First-principles data

Within vdW-DF-cx, CaAgTeF (space group P4/nmm, tetragonal) is found to have a formation energy of -1.92 eV per atom.